- ferroelectric LiNbO<sub>3</sub>, neutral missing niobium atom, Nb-rich conditions: r2SCAN formation enthalpy 13.81 eV